How well do first-principles methods describe cubic RbCdF3 (Pm-3m)?

Bulk modulus
- calculated, PBEsol: 62.33 GPa
- calculated, SevenNet-0 (machine-learned potential): 54.04 GPa
- calculated, r2SCAN: 65.8 GPa
- calculated, LDA+U: 74.65 GPa
- expt.: 61.4 GPa (adiabatic)

Longitudinal speed of sound
- calculated, SevenNet-0 (machine-learned potential): 4.253 km/s
- calculated, PBEsol: 4.379 km/s
- calculated, LDA+U: 4.614 km/s
- calculated, r2SCAN: 4.53 km/s
- expt.: 4.387 km/s (cubic perovskite, 298 K, Hill average of single-crystal elastic constants, ultrasonic pulse)